Simulation summary

| Compound | Case | Theory | ⟨d(H–Mg)⟩ over 3 Mg neighbors of the defect H [Å] | Bond length r(F–H) in the defect centre [Å] | net spin magnetic moment [Bohr magnetons] |
|---|---|---|---|---|---|
| B1 MgO | complex formed by a F-on-O substitution and a H interstitial defect, charge 0, C3v symmetry | r2SCAN | 1.763 | 1.892 | 0 |